DFT results

Compound & Space group & Theory & ΔH$_{f}$ [eV atom⁻¹] \\
\hline
Cd$_{3}$Zn$_{2}$S$_{4}$Se & Imm2, orthorhombic & PBEsol & -0.48 \\